1. one Ne atom on free-standing graphene with a ten-atom hole (two fused rings) whose 8 rim atoms each carry one H, at the transition state for passing through: r2SCAN+rVV10 distance from the sheet's mid-plane 0.00 Å, lateral distance from the defect's centre 0.01 Å, Bader charge of Ne -0.02 e, shortest distance from the guest Ne to the sheet's H 2.29 Å, widening of the opening (mean in-plane move of the nearest atoms away from the guest) 0.05 Å, largest displacement of an atom of the sheet 0.69 Å
2. amorphous InGaZnO$_{4}$ (a-InGaZnO$_{4}$), O atom (bonded to 1 In, 1 Ga and 1 Zn; 2.70 Å from the defect) at an O vacancy holding one H (charge +1; as H on metal; the missing O was bonded to 1 In, 2 Ga and 1 Zn; nearest metals Ga at 1.8 Å, Zn at 2.1 Å, In at 2.3 Å, Ga at 2.3 Å and Ga at 3.4 Å): LAK on r2SCAN geometries (remark: such values missed their lab check; a learned potential made the glass; the sign means little, as η is near 1) quadrupole coupling C_Q of ¹⁷O 3.86 MHz
3. gaseous BaI, name: barium monoiodide: binary-encounter-Bethe (BEB) theory on Hartree-Fock orbitals with an ωB97M-V threshold (remark: not checked against measurements; too low, as an outer core shell is left out) total electron-impact ionization cross section at 8 eV 3.23 Å², total electron-impact ionization cross section at 10 eV 4.78 Å², total electron-impact ionization cross section at 12 eV 6.91 Å², total electron-impact ionization cross section at 15 eV 9.25 Å², total electron-impact ionization cross section at 20 eV 11.4 Å², total electron-impact ionization cross section at 30 eV 12.9 Å²
4. CH$_{3}$CCHC(CH$_{2}$)O adsorbed on the Al/Co-terminated CoAl(110) surface: RPBE//rev-vdW-DF2 (remark: the same calculation in rev-vdW-DF2 missed its lab check) formation energy (against CH4(g), H2O(g) and H2(g)) 6.55 eV
5. β-Si3N4 (P63/m), vacancy of N next to a vacancy of Si, on the N site with 3 Si neighbours at a mean 1.73 Å, net spin 0 μB at charge -1 and 1 μB at charge -2, in a metastable form at charge -1: HISS + one-dimensional multiphonon theory with HSE06 coupling (remark: one charge is never the lowest (negative U); from an extrapolated curve; near or past the s-wave limit, so it only shows fast capture; such values missed their lab check badly, and real capture can be far faster) direct multiphonon capture cross-section at 300 K (hole capture at charge -2) 3.5e-16 cm²
6. the gas-phase ion-pair formation e⁻ + AsMe2(NCO) → AsMe(NCO)⁺ + CH3⁻ + e⁻: CCSD(T)//ωB97X-D3(BJ) (remark: not checked against measurements) thermochemical threshold energy at 0 K 10.62 eV
7. t-phase HfO$_{2}$ (space group P42/nmc) with 12.5 cation% Ce, on a (111) polar-phase template at +2% epitaxial strain, in its own energetically favored orientation, one Hf$_{28}$Ce$_{4}$O$_{64}$ quasirandom configuration: LDA (remark: not checked against measurements; the tetragonal cell is distorted, and is tetragonal only on average) shortest edge of the pseudocubic cell 5.081 Å, middle edge of the pseudocubic cell 5.109 Å, longest edge of the pseudocubic cell 5.182 Å
8. clean NiAl(110) surface, C atom (in a molecule with no bond to the surface; bonded to 3 H and C; one of 2 alike) of intact adsorbed Ru(EtCp)2, adsorbed at an areal density of 1.08/nm²: RPBE ΔSCF on r2SCAN+rVV10 geometries (remark: its lab check passed, but had no case like this; the hole is probably overscreened in this small cell) core-level C 1s binding energy (from the Fermi level, calibrated to one measured line) 284.63 eV